Simulation summary

When Pt4Cu3Sn [I4/mmm, #139] is calculated with AM05, the near-Fermi-level density of states (DOS, window half-width ≈ 0.2 eV) is 0.344 states/eV per atom.

When CuPtNi2Al2 [Amm2, #38] is calculated with HSE06 hybrid DFT, the elastic-constant Debye temperature T_D is 377.2 K.

We ran r2SCAN meta-GGA on Li8Zn [I4/mmm, #139] and found that its volume per atom is 18.1 Å³ per atom.

When NiAgBr6 [C2/m, #12] is calculated with rev-vdW-DF2, the near-Fermi-level density of states (DOS, window half-width ≈ 0.2 eV) is 0.640 states/eV per atom.

We ran DFT (PBEsol) on K5HCl4 [R-3m, #166] and found that its enthalpy of formation is -1.62 eV atom⁻¹.

When Sr2FeO3H [Immm, #71] is calculated with HSE06 hybrid DFT, the maximum site-projected spin moment is 3.979 μ_B.

We ran DFT (PBEsol) on CdZn4S2Se3 [R3m, #160] (ε_biax = +1.2% in the (0001) plane) and found that its electron band mass is 0.11 m_e.

When Ta5VRhSb [Pmm2] is calculated with DFT (PBEsol), the net magnetic moment μ is 0.04 μB per atom.

When Hf2ZrSnS8 [P1, #1] (at 1.5 GPa) is calculated with rev-vdW-DF2 (remark: doubtful), the electron band mass is 0.49 m_e.

When Co2Ir [I4/mcm] is calculated with MS-PBEl (remark: doubtful: it includes the strain energy of another functional's geometry), the enthalpy of formation is 0.39 eV atom⁻¹.

When CsMnVF6 [P-31m] is calculated with BEEF-vdW, the near-Fermi-level density of states (DOS, window half-width ≈ 0.4 eV) is 0.487 states/eV per atom, the electron spin polarization in an energy window around E_F is 100 % and the maximum site-projected spin moment is 4.267 μ_B.

We ran HSE06 hybrid DFT on CaAsP [Pna21] and found that its enthalpy of formation is -0.68 eV atom⁻¹.

When YScAu2Cd2 [P4/mmm, #123] (ε_biax = +3% in the (110) plane) is calculated with SevenNet-0 (machine-learned potential), the strain-induced change in total energy is 13.12 meV/atom and the average in-plane normal stress (+ tensile, − compressive) is 3.054 GPa.

We ran DFT (PBEsol) on CaPdGa [P21/c] and found that its average Ga-site bond length (4 nearest neighbors) is 2.557 Å.

When ZrMo2Mn [F-43m] is calculated with r2SCAN meta-GGA, the volume per atom is 15.7 Å³ per atom.

We ran DFT (PBEsol) on BaAuSn [Pnma, #62] and found that its enthalpy of formation is -0.73 eV atom⁻¹.

We ran rev-vdW-DF2 on PbH4 [C2/c, #15] and found that its density is 4.452 g cm⁻³, its average nearest-neighbor distance is 1.776 Å, its unit-cell parameter a is 8.980 Å, its cell length b is 4.544 Å, its c lattice constant is 8.846 Å and its ∠(a, c) of the conventional cell is 119.2 deg.

When IrCu [Pm-3m, #221] is calculated with DFT (PBEsol) (remark: without LO-TO splitting), the highest phonon wavenumber at q = 0 (without LO–TO splitting) is 252 cm-1.

When SnPbMg2Se2Te2 [P3m1] (-3% biaxial strain in the (0001) plane, other dimensions held) is calculated with r2SCAN meta-GGA, the electron band mass is 0.41 m_e.

When MgTiRh4Zn2 [P4/mmm, #123] (P4/mmm-ordered, unlike-pair fraction 67%) is calculated with PET-OMat-S (machine-learned potential), the volume per atom is 14.3 Å³ per atom.

When Nb8Mo [I4/mmm, #139] is calculated with HSE06 hybrid DFT, the near-Fermi-level density of states (DOS, window half-width ≈ 0.2 eV) is 1.025 states/eV per atom, the c11 is 280.4 GPa, the c12 is 142.2 GPa, the c13 is 146.8 GPa, the c33 is 281.8 GPa and the c44 is -4.27 GPa.

When Mg6SnSSe6 [R3m] is calculated with HSE06 hybrid DFT, the calculated smallest direct gap is 2.294 eV.

We ran vdW-DF-C09 on CdSnN2 [I-42d, #122] and found that its calculated bandgap is 0.00 eV.

We ran HSE06 hybrid DFT on BeCd6Te7 [R3, #146] and found that its enthalpy of formation is -0.56 eV atom⁻¹.